Calculations on the reaction Mo(CH2CHCH2)Cp(CO)2* → Mo(CH2CHCH2)Cp(CO)* + CO* on Mo(321) precovered with 1.8 (Cp) per nm² (1.67 nm² cell) with optB88-vdW//rev-vdW-DF2 (remark: the same calculation in rev-vdW-DF2 missed its lab check on clean surfaces' barriers) yield a transition-state energy relative to the gas-phase reactant of -4.33 eV.

Calculations on Zn on Hf's site near the interface of amorphous HfO2 on amorphous InGa3Zn2O8 (1.0 Å into the amorphous HfO2 from interface 1, at a site bonded to 5 O) with HISS (remark: one site in one model; involves a charge at which the stack's own anions bond to each other; the same calculation in HSE06 missed its lab check) yield an effective correlation energy U for defect charge q = 0 of 1.15 eV.

Calculations on the W_{Hf}-Al_{Zr} associate in HfZrO₄ (HZO) (Pc) (polar orthorhombic phase, Hf and Zr in alternate (001) planes, charge -3, spin 1, about C1 symmetry, nucleus: O with 1 Hf at 2.03 Å, 1 Zr at 2.08 Å and 1 W at 2.10 Å, 2.1 Å from the atom with the most spin) with HSE06 hybrid DFT (remark: the sign means little, as η is near 1) yield a ¹⁷O quadrupolar coupling constant CQ of -2.46 MHz and an asymmetry of the EFG tensor of 1.

Calculations on an I atom (bonded to C, and to Zr of the surface) of intact adsorbed EtI on hydroxylated (1̄11) face of monoclinic-phase ZrO₂ bearing 4.5 bridging OH groups per square nanometer (θ = 0.75 nm⁻²) with PBEsol ΔSCF on r2SCAN+rVV10 geometries (remark: its lab check passed, but had no case like this) yield an I 3d5/2 core-level binding energy (CLBE, from the surface's pre-adsorption vacuum level, aligned to one measured peak) of 625.69 eV.

With rev-vdW-DF2, we obtain for the band of the Si-H stretch of SiH bonded to three Si (2 modes per cell) at the reacting site after the step B2H6(g) → BH3* + BH3(g) (at two neighbouring top atoms (bare Si and bare Si)) on Si(111) covered with hydrogen except at the reacting site (1.2 nm² surface cell) (remark: not checked against measurements; the product may have lower forms) a per-cell infrared absorption intensity for light polarized normal to the surface of 9.4 km/mol.

Calculations on the aqueous cleavage of the Si-N bond of Si(CH3)3-NHSiH3 (a cluster model of SiCN) by water (helped by NH3) (3 further explicit waters, etchant at 1 mol/L, an alternative to the lowest path found, direct path with no adduct) with PBE0-D3(BJ)/SMD//B3LYP-D4 (remark: this method missed its lab check; ωB97M-V's Si-N barriers are far below those from measured etch rates) yield an activation free energy at 25 °C (largest rise from the reactants or any earlier minimum) of 118.1 kJ mol⁻¹.

With r2SCAN+rVV10 on rescaled r2SCAN geometries, we obtain for the V_C–N complex in W₂C (ditungsten carbide) (P3̄1m) (lowest-energy C site) (remark: not checked against measurements; the lowest interstitial has a host atom off its site, which may take a high barrier to reach; in the undisturbed crystal it would dissolve less, bind to vacancies more strongly and perhaps move faster; includes the vacancy's move to another kind of site) a common logarithm of the vacancy content per matrix atom that puts half of the N in N–vacancy complexes at 100 °C of -15.0, a common logarithm of the vacancy content per matrix atom that puts half of the N in N–vacancy complexes at 400 °C of -8.2 and a common logarithm of the vacancy content per matrix atom that puts half of the N in N–vacancy complexes at 800 °C of -4.9.

With r2SCAN+rVV10 with HSE06 band edges, we obtain for the point defect Ge_{Se} in antimonselite (antimony selenide) (4c site, 3 Sb neighbors, mean distance 2.87 Å, chemical potentials giving the lowest formation energy: Δμ(Ge) = 0 eV, Δμ(Se) = -0.48 eV (elemental references)) (remark: not checked against measurements) a formation energy in the -2 charge state with the Fermi level at the valence band maximum of 3.09 eV and a formation energy (EF = Eg/2) of 1.11 eV.